DFT results

Calculations on the reaction [C4H9O3P]H* + Ru(EtCp)(dmpd) → [C4H9O3P]Ru(EtCp)* + Hdmpd (Ru(EtCp)(dmpd) = (2,4-dimethylpentadienyl)(ethylcyclopentadienyl)ruthenium) at a full inhibitor layer of butylphosphonic acid (bound by BuPO3H2 + OH* → PC4H10O3* + H2O; 3.4 per nm²) on amorphous SiO2 film surface with an areal OH density of 4.1/nm² (1.45 nm² supercell, gas pressure 10 Pa) with transition-state theory on r2SCAN+rVV10 (remark: not checked against measurements; one patch of a glass that a learned potential made; the separated products may be too high; the slab has a lower form; with estimated vibrations) yield a log10 of the prefactor of desorption of the gaseous product in s⁻¹ (250 °C) of 19.7 and a log10 of the rate constant of desorption of the gaseous product in s⁻¹ (250 °C) of 3.9.

Calculations on the reaction [C4H9S]* + ZrCl4 → Cl* + [C4H9S]ZrCl3 at a full inhibitor layer of butanethiol (bound by BuSH → C4H9S* + ½ H2; 5.6 per nm²) on bare (100) face of TiN (1.78 nm² supercell, gas pressure 10 Pa) with transition-state theory on r2SCAN+rVV10 (remark: not checked against measurements; in the adsorbed product the ligand only bridges to the surface; other bonds change too; the reference layer relaxed to a lower form; with estimated vibrations) yield a log10 of the prefactor of desorption of the gaseous product in s⁻¹ (250 °C) of 20.8 and a log10 of the rate constant of desorption of the gaseous product in s⁻¹ (250 °C) of 9.7.